NdZn2(011) (space group Imma, orthorhombic) was studied in RPBE, where its RPBE adsorption energy of N equals -0.74 eV.
Gd2PdRu(110) (space group Fm-3m, cubic) was studied in RPBE, where its RPBE adsorption energy of N equals -0.69 eV.
Within RPBE, LaNiP(10-12) (space group P63/mmc, hexagonal) is found to have a RPBE adsorption energy of N of -0.62 eV.
Within RPBE, CoIr2P3Rh3(100) (space group Imm2, orthorhombic) is found to have a RPBE adsorption energy of N of 0.19 eV, a RPBE adsorption energy of O of 0.55 eV and a RPBE adsorption energy of N relative to that of O of -0.36 eV.